DFT results

A15 Ta3Sn was studied in PBEsol, where its E_form equals -0.08 eV atom⁻¹.